Computed values

At the DFT (PBEsol) level, substitutional Bi on the P site (Bi_P) in Nb5B2P (space group Fmmm) (1/4 substitution) shows a substitution energy E_sub of 4.41 eV.
At the DFT (PBEsol) level, Sb substituting for Mo in WMoO4 (space group C2/m) (1 in 6) shows a substitution energy E_sub of 3.92 eV.
According to MACE-MPA-0 (machine-learned potential), As substituting for S (site 5 of 6) in WVS3Te (space group P3m1) (1 in 18) (remark: doubtful: it includes the strain energy of another functional's geometry) has a substitution energy E_sub of 1.56 eV.
At the TM level, substitutional Au on the Pt site (Au_Pt) (site 2 of 2) in D0a Pt3Nb (1/24 substitution) (remark: doubtful: it includes the strain energy of another functional's geometry) shows a substitution energy E_sub of 0.79 eV.